r2SCAN+U gives Li2FeP2O8 [P-1] an electron effective mass for density of states calculations of 17 m_e, an effective DOS Nc (T = 300 K) of 1.7e+21 cm^-3, an energy offset of the next same-spin conduction band of 1.34 eV, a hole effective mass of 3.7 m_e, a m*_DOS,h of 11 m_e and a valence band effective density of states Nv at room temperature of 9.2e+20 cm^-3.
r2SCAN+rVV10 predicts that BiGdBr6 [C2] has an electron effective mass for density of states calculations of 31 m_e, an effective DOS Nc (T = 300 K) of 4.4e+21 cm^-3, an energy offset of the next same-spin conduction band of 0.01 eV, an absolute energy difference between the majority- and minority-spin conduction band edges of 0.69 eV, a hole effective mass of 2.1 m_e and an in-plane hole effective mass m*h,∥ of 2.0 m_e.
r2SCAN+U predicts that IrFeYO6 [P-31c] has an electron effective mass for density of states calculations of 1.4 m_e, an effective DOS Nc (T = 300 K) of 4e+19 cm^-3, an energy offset of the next same-spin conduction band of 0.23 eV, an absolute energy difference between the majority- and minority-spin conduction band edges of 1.23 eV, a hole effective mass of 3.1 m_e and a m*_DOS,h of 5.8 m_e.
r2SCAN gives InClF2 [P4_2/mnm] an electron effective mass for density of states calculations of 0.45 m_e, an effective DOS Nc (T = 300 K) of 7.5e+18 cm^-3, a ΔE to next CB of 1.16 eV, a hole effective mass of 2.4 m_e, a m*_DOS,h of 6.9 m_e and a valence band effective density of states Nv at room temperature of 4.6e+20 cm^-3.
r2SCAN gives SrY2PdO6 [P21/c] an electron effective mass for density of states calculations of 5.6 m_e, an effective DOS Nc (T = 300 K) of 3.3e+20 cm^-3, a ΔE to next CB of 0.00 eV, a hole effective mass of 3.2 m_e, a m*_DOS,h of 3.3 m_e and a valence band effective density of states Nv at room temperature of 1.5e+20 cm^-3.
r2SCAN+rVV10 predicts that SnRb2I2Br4 [I4/m] has an electron effective mass for density of states calculations of 0.42 m_e, an effective DOS Nc (T = 300 K) of 6.9e+18 cm^-3, a ΔE to next CB of 3.74 eV, a hole effective mass of 1.5 m_e, a m*_DOS,h of 4.4 m_e and a valence band effective density of states Nv at room temperature of 2.4e+20 cm^-3.
r2SCAN+rVV10 predicts that FrHgCl2 [I4mm] has an electron effective mass for density of states calculations of 0.54 m_e, an effective DOS Nc (T = 300 K) of 1e+19 cm^-3, a ΔE to next CB of 3.85 eV, a hole effective mass of 0.39 m_e, a m*_DOS,h of 1.2 m_e and a valence band effective density of states Nv at room temperature of 3.2e+19 cm^-3.
r2SCAN+rVV10 predicts that C16H10ClNO2 [P-1] has an electron effective mass for density of states calculations of 8.4 m_e, an effective DOS Nc (T = 300 K) of 6.2e+20 cm^-3, a ΔE to next CB of 0.10 eV, a hole effective mass of 18 m_e, a m*_DOS,h of 8.3 m_e and a valence band effective density of states Nv at room temperature of 6e+20 cm^-3.
r2SCAN+rVV10 predicts that Hg2SiSe4 [I-4] has an electron effective mass for density of states calculations of 0.15 m_e, an effective DOS Nc (T = 300 K) of 1.4e+18 cm^-3, a ΔE to next CB of 1.05 eV, a hole effective mass of 0.88 m_e, a m*_DOS,h of 1.9 m_e and a valence band effective density of states Nv at room temperature of 6.6e+19 cm^-3.
r2SCAN+rVV10 gives In2MgPo4 [I-42m] an electron effective mass for density of states calculations of 0.049 m_e, an effective DOS Nc (T = 300 K) of 2.7e+17 cm^-3, a ΔE to next CB of 1.91 eV, a hole effective mass of 0.45 m_e, a m*_DOS,h of 1.1 m_e and a valence band effective density of states Nv at room temperature of 2.8e+19 cm^-3.
r2SCAN predicts that Y4Ti3O12 [P-1] has an electron effective mass for density of states calculations of 11 m_e, an effective DOS Nc (T = 300 K) of 8.8e+20 cm^-3, a ΔE to next CB of 0.05 eV, a hole effective mass of 4.7 m_e, a m*_DOS,h of 5.3 m_e and a valence band effective density of states Nv at room temperature of 3e+20 cm^-3.
r2SCAN+U+rVV10 predicts that MnAgTlCl4 [P2_1/m] has an electron effective mass for density of states calculations of 0.55 m_e, an effective DOS Nc (T = 300 K) of 1e+19 cm^-3, an energy offset of the next same-spin conduction band of 0.41 eV, a hole effective mass of 3.1 m_e, a m*_DOS,h of 4.0 m_e and a valence band effective density of states Nv at room temperature of 2e+20 cm^-3.